DFT results

YIrIn2 [Cmcm] / DFT (r2SCAN) / E_f -0.67 eV per atom
Hf2Zn [I4/mmm, no. 139] / DFT (r2SCAN) / E_f -0.20 eV per atom
Be2F8KMo [R-3, no. 148] / r2SCAN+U / E_f -3.22 eV per atom
AgLa5Pb3 [P6_3/mcm, no. 193] / DFT (r2SCAN) / E_f -0.70 eV per atom